Computed values

Within GGA-PBEsol, CdZnS$_2$ (No. 115) (biaxial ε$_∥$ = +0.8%, (110) plane) (remark: without LO-TO splitting) is found to have a maximum zone-center phonon frequency (no LO-TO splitting) of 313 cm^-1.
ZnPbSn$_2$O$_6$ (No. 146) was studied in MACE-MPA-0 (machine-learned potential) (remark: without LO-TO splitting), where its maximum zone-center phonon frequency (no LO-TO splitting) equals 657 cm^-1.
Within r²SCAN, CaSeF (C2/m) (remark: without LO-TO splitting) is found to have a maximum zone-center phonon frequency (no LO-TO splitting) of 354 cm^-1.
ZnIrF$_6$ (No. 163) was studied in r²SCAN (remark: without LO-TO splitting), where its maximum zone-center phonon frequency (no LO-TO splitting) equals 648 cm^-1.
Within PET-OMat-S (machine-learned potential), IrCoNi$_2$Al$_4$ (No. 107) (remark: without LO-TO splitting) is found to have a maximum zone-center phonon frequency (no LO-TO splitting) of 369 cm^-1.
B$_4$P$_3$As (No. 156) (+3.6% shear, axes [11$\bar{2}$0] and [1$\bar{1}$00]) was studied in GGA-PBEsol (remark: without LO-TO splitting), where its maximum zone-center phonon frequency (no LO-TO splitting) equals 791 cm^-1.
Cr6CoNi (P-6m2) was studied in MEAM (force field) (remark: without LO-TO splitting), where its maximum zone-center phonon frequency (no LO-TO splitting) equals 212 cm^-1.
Al$_2$SeS (No. 11) was studied in rev-vdW-DF2 (remark: without LO-TO splitting), where its maximum zone-center phonon frequency (no LO-TO splitting) equals 471 cm^-1.